First-principles data

HfTa2MoC3 [R3m], (11-20) surface, 4.7 Å film by HSE06 hybrid DFT (remark: doubtful: it includes the strain energy of another functional's geometry) -> surface formation energy 3.46 J/m²
ZnO2 [Pa-3], Fe_Zn center, 25% Fe-doped by rSCAN (remark: doubtful: the moment doesn't fit the electron count, so bands are partly filled on this k-mesh) -> cell spin magnetic moment 2.224 Bohr magnetons, maximum local spin moment 2.411 Bohr magnetons